Relaxed structures from a DFT study of the reaction GaCl3(g) → GaCl2* + Cl* (dissociative adsorption; GaCl2 goes to the Al rest atom and Cl to the Al adatom) at an adatom and the nearest rest atom (bare Al and bare Al) on clean AlN(0001)-2×2 with Al adatoms

They can include metastable forms and reference structures, such as a clean host or a free molecule. Learned potentials proposed many of the starting structures, and made any amorphous part.

A slab (Al51B3Cl3F9GaH9N48), relaxed in r2SCAN+rVV10 with the first 45 atoms held:
124
Lattice="10.7519 0 0 -5.3759 9.3114 0 0 0 27.5" pbc="T T F"
F 3.006 1.156 6
F 8.248 2.026 6
F -0.502 3.026 6
F -2.37 4.259 6
F 2.872 5.129 6
F 4.874 6.13 6
F 3.006 7.363 6
F -2.504 8.233 6
F -0.502 9.234 6
B 3.584 0 6.457
B -1.792 3.104 6.457
B 3.584 6.208 6.457
H 8.96 0 6.987
H 0.896 1.552 6.987
H 6.272 1.552 6.987
H 3.584 3.104 6.987
H 0.896 4.656 6.987
H 6.272 4.656 6.987
H -1.792 6.208 6.987
H -4.48 7.76 6.987
H 0.896 7.76 6.987
N 3.584 0 7.997
N 8.96 0 7.997
N 0.896 1.552 7.997
N 6.272 1.552 7.997
N -1.792 3.104 7.997
N 3.584 3.104 7.997
N 0.896 4.656 7.997
N 6.272 4.656 7.997
N -1.792 6.208 7.997
N 3.584 6.208 7.997
N -4.48 7.76 7.997
N 0.896 7.76 7.997
Al 1.792 0 8.585
Al 7.168 0 8.585
Al -0.896 1.552 8.585
Al 4.48 1.552 8.585
Al 1.792 3.104 8.585
Al 7.168 3.104 8.585
Al -0.896 4.656 8.585
Al 4.48 4.656 8.585
Al -3.584 6.208 8.585
Al 1.792 6.208 8.585
Al -0.896 7.76 8.585
Al 4.48 7.76 8.585
N 1.78 0.004 10.468
N -0.886 1.543 10.468
N 4.483 1.559 10.474
N 1.79 3.1 10.458
N 7.156 3.108 10.47
N -0.892 4.662 10.474
N 4.49 4.65 10.472
N 1.782 6.213 10.472
N 7.165 6.204 10.464
N -0.886 7.752 10.47
N 4.484 7.768 10.475
N 1.791 9.307 10.464
Al 8.96 0.007 11.092
Al 0.897 1.553 11.115
Al 6.277 1.552 11.085
Al 3.578 3.11 11.087
Al 8.957 3.094 11.063
Al 0.905 4.653 11.087
Al 6.272 4.655 11.113
Al -1.795 6.212 11.086
Al 3.582 6.205 11.068
Al -4.474 7.763 11.093
Al 0.896 7.759 11.113
Al -1.799 9.304 11.064
N 8.952 3.085 12.938
N 3.58 6.2 12.949
N -1.804 9.295 12.938
N 8.953 0.012 12.967
N 6.285 1.545 12.958
N 0.901 1.56 13.009
N 3.57 3.117 12.957
N 0.914 4.65 12.957
N 6.275 4.658 13.021
N -1.804 6.216 12.958
N -4.466 7.759 12.967
N 0.896 7.763 13.022
Al 4.469 1.546 13.512
Al -0.896 4.643 13.511
Al 4.482 7.762 13.536
Al 7.181 0.019 13.614
Al 9.85 1.558 13.617
Al 1.799 3.116 13.643
Al 7.183 3.081 13.592
Al 4.457 4.654 13.591
Al -3.575 6.228 13.614
Al 1.802 6.186 13.592
Al -0.924 7.761 13.592
Al -3.576 9.309 13.617
N 4.46 1.538 15.322
N -0.897 4.631 15.322
N 4.481 7.762 15.362
N 7.167 0.016 15.55
N 9.842 1.561 15.506
N 7.158 3.073 15.506
N 4.466 4.666 15.503
N 1.808 6.201 15.504
N -0.917 7.735 15.507
N -3.57 9.303 15.506
N 1.814 3.141 15.555
N -3.57 6.214 15.551
Al 6.268 4.64 15.914
Al 0.885 7.749 15.912
Al 0.913 1.58 16.086
Al 6.159 1.557 16.114
Al -1.731 6.112 16.114
Al 3.612 6.255 16.11
Al 3.618 0.044 16.186
Al 3.646 3.046 16.187
Al -1.771 3.156 16.185
Al 0.816 4.68 16.188
Al 6.214 7.783 16.171
Al 3.633 9.273 16.17
Ga 0.243 0.429 18.217
Al 4.372 7.573 18.19
Al 4.286 1.532 18.257
Al -0.815 4.475 18.256
Cl 4.927 8.532 20.186
Cl 4.388 1.525 20.362
Cl -0.872 4.556 20.362

A slab (Al51B3Cl3F9GaH9N48), relaxed in r2SCAN+rVV10 with the first 45 atoms held:
124
Lattice="10.7519 0 0 -5.3759 9.3114 0 0 0 27.5" pbc="T T F"
F 3.006 1.156 6
F 8.248 2.026 6
F -0.502 3.026 6
F -2.37 4.259 6
F 2.872 5.129 6
F 4.874 6.13 6
F 3.006 7.363 6
F -2.504 8.233 6
F -0.502 9.234 6
B 3.584 0 6.457
B -1.792 3.104 6.457
B 3.584 6.208 6.457
H 8.96 0 6.987
H 0.896 1.552 6.987
H 6.272 1.552 6.987
H 3.584 3.104 6.987
H 0.896 4.656 6.987
H 6.272 4.656 6.987
H -1.792 6.208 6.987
H -4.48 7.76 6.987
H 0.896 7.76 6.987
N 3.584 0 7.997
N 8.96 0 7.997
N 0.896 1.552 7.997
N 6.272 1.552 7.997
N -1.792 3.104 7.997
N 3.584 3.104 7.997
N 0.896 4.656 7.997
N 6.272 4.656 7.997
N -1.792 6.208 7.997
N 3.584 6.208 7.997
N -4.48 7.76 7.997
N 0.896 7.76 7.997
Al 1.792 0 8.585
Al 7.168 0 8.585
Al -0.896 1.552 8.585
Al 4.48 1.552 8.585
Al 1.792 3.104 8.585
Al 7.168 3.104 8.585
Al -0.896 4.656 8.585
Al 4.48 4.656 8.585
Al -3.584 6.208 8.585
Al 1.792 6.208 8.585
Al -0.896 7.76 8.585
Al 4.48 7.76 8.585
N 1.783 0.002 10.466
N -0.89 1.545 10.466
N 4.482 1.559 10.474
N 1.791 3.102 10.459
N 7.155 3.109 10.472
N -0.892 4.661 10.474
N 4.491 4.651 10.472
N 1.783 6.215 10.472
N 7.166 6.201 10.465
N -0.885 7.751 10.472
N 4.484 7.768 10.474
N 1.787 9.307 10.465
Al 8.957 0.008 11.087
Al 0.895 1.55 11.103
Al 6.275 1.553 11.087
Al 3.582 3.111 11.087
Al 8.955 3.097 11.068
Al 0.904 4.658 11.087
Al 6.271 4.654 11.118
Al -1.792 6.211 11.088
Al 3.582 6.204 11.067
Al -4.473 7.76 11.087
Al 0.895 7.758 11.118
Al -1.796 9.304 11.068
N 8.948 3.09 12.947
N 3.58 6.201 12.949
N -1.798 9.294 12.947
N 8.946 0.013 12.957
N 0.896 1.552 12.988
N 6.281 1.55 12.96
N 3.577 3.12 12.957
N 0.914 4.658 12.957
N 6.272 4.656 13.032
N -1.798 6.214 12.961
N -4.462 7.754 12.957
N 0.896 7.76 13.032
Al 4.47 1.55 13.523
Al -0.892 4.645 13.524
Al 4.484 7.766 13.524
Al 7.176 0.025 13.612
Al 9.851 1.553 13.605
Al 1.794 3.107 13.609
Al 7.177 3.078 13.606
Al 4.453 4.662 13.604
Al -3.567 6.226 13.61
Al 1.811 6.188 13.605
Al -0.923 7.756 13.605
Al -3.58 9.307 13.604
N 4.459 1.551 15.342
N -0.886 4.636 15.344
N 4.49 7.776 15.343
N 7.15 0.03 15.538
N 9.838 1.552 15.486
N 1.799 3.117 15.487
N 7.15 3.072 15.535
N 4.46 4.686 15.532
N -3.549 6.205 15.538
N 1.828 6.207 15.534
N -0.916 7.728 15.535
N -3.575 9.295 15.484
Al 6.269 4.653 15.912
Al 0.895 7.759 15.911
Al 3.588 0.043 16.15
Al 0.896 1.55 16.114
Al -1.76 3.128 16.149
Al 3.588 3.061 16.149
Al 0.86 4.639 16.149
Al 6.234 7.774 16.15
Al 6.146 1.551 16.168
Al -1.731 6.099 16.156
Al 3.647 6.314 16.16
Al 3.616 9.286 16.15
Al 4.113 1.556 18.164
Al -0.697 4.319 18.172
Al 4.67 8.09 18.169
Ga 0.909 1.553 18.689
Cl 2.928 1.556 20.135
Cl -0.115 3.31 20.144
Cl 5.265 9.107 20.137

A slab (Al51B3Cl3F9GaH9N48), relaxed in r2SCAN+rVV10 with the first 45 atoms held:
124
Lattice="10.7519 0 0 -5.3759 9.3114 0 0 0 27.5" pbc="T T F"
F 3.006 1.156 6
F 8.248 2.026 6
F -0.502 3.026 6
F -2.37 4.259 6
F 2.872 5.129 6
F 4.874 6.13 6
F 3.006 7.363 6
F -2.504 8.233 6
F -0.502 9.234 6
B 3.584 0 6.457
B -1.792 3.104 6.457
B 3.584 6.208 6.457
H 8.96 0 6.987
H 0.896 1.552 6.987
H 6.272 1.552 6.987
H 3.584 3.104 6.987
H 0.896 4.656 6.987
H 6.272 4.656 6.987
H -1.792 6.208 6.987
H -4.48 7.76 6.987
H 0.896 7.76 6.987
N 3.584 0 7.997
N 8.96 0 7.997
N 0.896 1.552 7.997
N 6.272 1.552 7.997
N -1.792 3.104 7.997
N 3.584 3.104 7.997
N 0.896 4.656 7.997
N 6.272 4.656 7.997
N -1.792 6.208 7.997
N 3.584 6.208 7.997
N -4.48 7.76 7.997
N 0.896 7.76 7.997
Al 1.792 0 8.585
Al 7.168 0 8.585
Al -0.896 1.552 8.585
Al 4.48 1.552 8.585
Al 1.792 3.104 8.585
Al 7.168 3.104 8.585
Al -0.896 4.656 8.585
Al 4.48 4.656 8.585
Al -3.584 6.208 8.585
Al 1.792 6.208 8.585
Al -0.896 7.76 8.585
Al 4.48 7.76 8.585
N 1.783 0.006 10.468
N -0.887 1.545 10.464
N 4.482 1.559 10.475
N 1.791 3.098 10.461
N 7.157 3.108 10.472
N 4.489 4.648 10.471
N -0.892 4.662 10.474
N 1.782 6.213 10.47
N 7.166 6.202 10.464
N -0.887 7.754 10.471
N 4.484 7.767 10.474
N 1.789 9.307 10.465
Al 8.96 0.01 11.087
Al 0.892 1.55 11.115
Al 6.274 1.553 11.087
Al 3.58 3.109 11.093
Al 8.958 3.094 11.068
Al 0.905 4.655 11.083
Al 6.27 4.654 11.114
Al -1.792 6.214 11.086
Al 3.583 6.202 11.066
Al -4.471 7.763 11.083
Al 0.894 7.758 11.112
Al -1.797 9.307 11.073
N 8.954 3.085 12.946
N 0.916 4.652 12.95
N 3.581 6.194 12.947
N -4.459 7.759 12.95
N 8.953 0.016 12.957
N 0.888 1.553 13.009
N 6.281 1.55 12.96
N 3.574 3.115 12.967
N 6.27 4.658 13.024
N -1.796 6.221 12.959
N 0.894 7.759 13.021
N -1.8 9.3 12.956
Al 4.473 1.55 13.536
Al -0.889 4.646 13.512
Al 4.487 7.764 13.512
Al 7.182 0.017 13.597
Al 9.84 1.552 13.637
Al 1.79 3.11 13.623
Al 7.184 3.085 13.592
Al 4.454 4.655 13.608
Al -3.571 6.23 13.599
Al 1.806 6.185 13.592
Al -0.92 7.764 13.607
Al -3.584 9.305 13.617
N -0.88 4.641 15.323
N 4.5 7.768 15.324
N 4.475 1.551 15.362
N 7.164 0.015 15.507
N 1.789 3.12 15.512
N 7.165 3.085 15.504
N 4.464 4.664 15.546
N -3.551 6.211 15.514
N 1.822 6.201 15.505
N -0.91 7.752 15.544
N -3.584 9.295 15.505
N 9.812 1.549 15.55
Al 6.283 4.658 15.907
Al 0.908 7.753 15.914
Al 0.86 1.55 16.086
Al 6.215 1.55 16.108
Al -1.736 6.109 16.111
Al 3.634 6.306 16.117
Al 3.593 0.06 16.169
Al 3.592 3.041 16.171
Al -1.773 3.18 16.191
Al 0.836 4.666 16.184
Al 6.217 7.752 16.186
Al 3.604 9.227 16.189
Ga 2.193 1.537 18.218
Al 4.695 1.554 18.189
Al -0.784 4.483 18.26
Al 4.595 7.907 18.257
Cl 3.59 1.544 20.187
Cl -0.824 4.573 20.366
Cl 4.563 7.836 20.365

A slab (Al51B3Cl3F9GaH9N48), relaxed in r2SCAN+rVV10 with the first 45 atoms held:
124
Lattice="10.7519 0 0 -5.3759 9.3114 0 0 0 27.5" pbc="T T F"
F 3.006 1.156 6
F 8.248 2.026 6
F -0.502 3.026 6
F -2.37 4.259 6
F 2.872 5.129 6
F 4.874 6.13 6
F 3.006 7.363 6
F -2.504 8.233 6
F -0.502 9.234 6
B 3.584 0 6.457
B -1.792 3.104 6.457
B 3.584 6.208 6.457
H 8.96 0 6.987
H 0.896 1.552 6.987
H 6.272 1.552 6.987
H 3.584 3.104 6.987
H 0.896 4.656 6.987
H 6.272 4.656 6.987
H -1.792 6.208 6.987
H -4.48 7.76 6.987
H 0.896 7.76 6.987
N 3.584 0 7.997
N 8.96 0 7.997
N 0.896 1.552 7.997
N 6.272 1.552 7.997
N -1.792 3.104 7.997
N 3.584 3.104 7.997
N 0.896 4.656 7.997
N 6.272 4.656 7.997
N -1.792 6.208 7.997
N 3.584 6.208 7.997
N -4.48 7.76 7.997
N 0.896 7.76 7.997
Al 1.792 0 8.585
Al 7.168 0 8.585
Al -0.896 1.552 8.585
Al 4.48 1.552 8.585
Al 1.792 3.104 8.585
Al 7.168 3.104 8.585
Al -0.896 4.656 8.585
Al 4.48 4.656 8.585
Al -3.584 6.208 8.585
Al 1.792 6.208 8.585
Al -0.896 7.76 8.585
Al 4.48 7.76 8.585
N 1.782 0.009 10.467
N -0.891 1.549 10.467
N 4.485 1.559 10.472
N 1.791 3.106 10.462
N 7.16 3.102 10.473
N 4.488 4.645 10.469
N -0.89 4.659 10.474
N 1.78 6.21 10.473
N 7.168 6.203 10.463
N -0.883 7.753 10.473
N 4.481 7.768 10.471
N 1.788 9.307 10.467
Al 8.958 0.012 11.088
Al 0.89 1.561 11.103
Al 6.274 1.55 11.097
Al 3.58 3.104 11.093
Al 8.958 3.1 11.082
Al 6.271 4.647 11.102
Al 0.9 4.656 11.102
Al -1.786 6.208 11.082
Al 3.58 6.2 11.06
Al -4.477 7.765 11.075
Al 0.901 7.757 11.119
Al -1.793 9.31 11.064
N 3.582 6.191 12.937
N -4.47 7.766 12.942
N -1.798 9.303 12.944
N 8.953 0.019 12.959
N 6.277 1.542 12.977
N 0.885 1.572 12.988
N 3.574 3.102 12.967
N 8.953 3.098 12.969
N 6.275 4.646 12.997
N 0.907 4.657 12.982
N -1.789 6.214 12.952
N 0.908 7.756 13.032
Al 4.472 7.759 13.512
Al 1.787 0.016 13.561
Al 7.189 0.018 13.625
Al 4.472 1.544 13.565
Al 9.845 1.556 13.627
Al 1.796 3.113 13.636
Al 7.174 3.079 13.608
Al 4.463 4.649 13.583
Al -0.898 4.656 13.572
Al -3.574 6.22 13.553
Al 1.823 6.181 13.613
Al -0.916 7.761 13.576
N 4.468 7.755 15.332
N 1.776 0.036 15.439
N 4.46 1.521 15.409
N -0.906 4.675 15.406
N -3.58 6.227 15.437
N 9.835 1.556 15.528
N 1.799 3.126 15.532
N 7.145 3.071 15.519
N 4.483 4.638 15.477
N 1.851 6.193 15.541
N -0.906 7.77 15.49
N 1.817 9.303 15.543
Al 6.284 4.668 15.903
Al 0.903 7.737 15.885
Al 6.219 7.766 16.009
Al 3.564 0.012 16.07
Al 0.877 1.584 16.09
Al 6.212 1.508 16.226
Al -1.798 3.134 16.174
Al 3.61 3.072 16.195
Al 0.864 4.668 16.184
Al -1.807 6.207 16.166
Al 3.694 6.23 16.184
Al 3.649 9.255 16.203
Al -0.947 4.699 17.991
Al 4.607 7.739 18.152
Ga -3.403 8.541 18.194
Cl 1.007 1.549 18.32
Al 4.714 2.02 18.323
Cl 5.863 7.912 20.072
Cl 4.504 1.789 20.413

A slab (Al51B3Cl3F9GaH9N48), relaxed in r2SCAN+rVV10 with the first 45 atoms held:
124
Lattice="10.7519 0 0 -5.3759 9.3114 0 0 0 27.5" pbc="T T F"
F 3.006 1.156 6
F 8.248 2.026 6
F -0.502 3.026 6
F -2.37 4.259 6
F 2.872 5.129 6
F 4.874 6.13 6
F 3.006 7.363 6
F -2.504 8.233 6
F -0.502 9.234 6
B 3.584 0 6.457
B -1.792 3.104 6.457
B 3.584 6.208 6.457
H 8.96 0 6.987
H 0.896 1.552 6.987
H 6.272 1.552 6.987
H 3.584 3.104 6.987
H 0.896 4.656 6.987
H 6.272 4.656 6.987
H -1.792 6.208 6.987
H -4.48 7.76 6.987
H 0.896 7.76 6.987
N 3.584 0 7.997
N 8.96 0 7.997
N 0.896 1.552 7.997
N 6.272 1.552 7.997
N -1.792 3.104 7.997
N 3.584 3.104 7.997
N 0.896 4.656 7.997
N 6.272 4.656 7.997
N -1.792 6.208 7.997
N 3.584 6.208 7.997
N -4.48 7.76 7.997
N 0.896 7.76 7.997
Al 1.792 0 8.585
Al 7.168 0 8.585
Al -0.896 1.552 8.585
Al 4.48 1.552 8.585
Al 1.792 3.104 8.585
Al 7.168 3.104 8.585
Al -0.896 4.656 8.585
Al 4.48 4.656 8.585
Al -3.584 6.208 8.585
Al 1.792 6.208 8.585
Al -0.896 7.76 8.585
Al 4.48 7.76 8.585
N 7.16 0.005 10.475
N -0.893 1.546 10.455
N 4.488 1.552 10.493
N 1.795 3.097 10.456
N 7.151 3.103 10.487
N 4.492 4.646 10.467
N -0.898 4.663 10.464
N 1.784 6.216 10.456
N 7.168 6.201 10.461
N -0.891 7.76 10.482
N 4.484 7.768 10.468
N -3.582 9.31 10.47
Al 8.962 0.008 11.086
Al 0.886 1.543 11.086
Al 6.273 1.554 11.125
Al 3.586 3.109 11.088
Al 8.961 3.097 11.067
Al 0.898 4.661 11.062
Al 6.269 4.662 11.118
Al -1.792 6.211 11.09
Al 3.582 6.2 11.06
Al -4.474 7.758 11.083
Al 0.899 7.754 11.103
Al -1.795 9.309 11.102
N 8.96 3.094 12.944
N 0.905 4.658 12.909
N 3.58 6.186 12.929
N -4.465 7.754 12.945
N 3.579 0 13.033
N 8.954 0.011 12.951
N 0.872 1.535 12.953
N 3.579 3.113 12.962
N 6.274 4.677 13.023
N -1.788 6.22 12.963
N 0.909 7.749 12.996
N 6.276 1.557 13.057
Al 1.76 3.1 13.545
Al -0.875 4.647 13.533
Al 4.477 7.747 13.522
Al 4.447 1.59 13.581
Al 9.846 1.552 13.638
Al 7.21 3.142 13.59
Al 4.45 4.665 13.624
Al -3.559 6.247 13.626
Al 1.811 6.167 13.59
Al -0.876 7.731 13.603
Al -3.641 9.308 13.603
Al 1.83 9.277 13.604
N -0.867 4.639 15.344
N 4.471 7.746 15.318
N 1.743 3.082 15.36
N 9.817 1.548 15.517
N 4.462 1.578 15.537
N 7.168 3.142 15.536
N 4.462 4.64 15.532
N -3.53 6.249 15.531
N 1.819 6.151 15.468
N -0.858 7.767 15.543
N -3.613 9.293 15.508
N 1.795 9.297 15.535
Al 6.284 1.561 15.753
Al -1.824 9.307 15.799
Al 6.26 4.733 15.939
Al 0.879 4.609 16.146
Al 0.974 7.676 16.07
Al 0.879 1.574 16.2
Al -1.72 3.166 16.214
Al 3.426 3.151 16.226
Al -1.699 6.109 16.217
Al 3.61 6.283 16.225
Al 6.154 7.755 16.218
Al 3.665 9.228 16.221
Al 4.47 7.692 18.242
Al 1.779 3.024 18.277
Al -0.908 4.674 18.268
Ga -0.77 1.502 18.613
Cl 4.518 7.914 20.346
Cl 1.998 2.897 20.371
Cl -1.106 4.759 20.361
